Simulation summary

formula  symmetry  case  method  quadrupole coupling eQVzz/h of ²⁷Al [MHz]  field-gradient asymmetry η  net spin on the atom (in its Voronoi cell) [electrons]  net s spin on the atom (in its PAW sphere) [electrons]  net p spin on the atom (in its PAW sphere) [electrons]  net d spin on the atom (in its PAW sphere) [electrons]
wurtzite AlN  P63mc  Hf on Al's site next to a vacancy of Al, charge -1, spin 1/2, about C1 symmetry, nucleus: Al with 4 N at 1.88 to 1.90 Å, 4.6 Å from the atom with the most spin  HSE06 hybrid DFT  1.87  0.23  0.004  0.001  0.002  0.001